Computed values

r2SCAN molecular dynamics predicts that the recoil ejection of Si from the surface of bare C54-TiSi2(001) (kick 25° from the outward normal at a random open azimuth to the Si atom, which has 4 Si-Ti and 3 Si-Si bonds to the surface and is outermost, 1.57 nm² cell at 0 K, one trajectory after a recoil of 8.072 eV) has a highest force resisting the escape of Si from the surface of 2.55 eV/Å, a height gained by the silicon atom at the force maximum of 2.40 angstrom, an angle between the flight direction and the surface normal as the Si comes clear of 61 °, an E∥ of Si as it clears the surface of 1.54 eV, a substrate kinetic energy as the silicon atom escapes from the surface of 0.24 eV and a largest slab-atom displacement at the moment the ejected Si comes clear of 0.59 angstrom.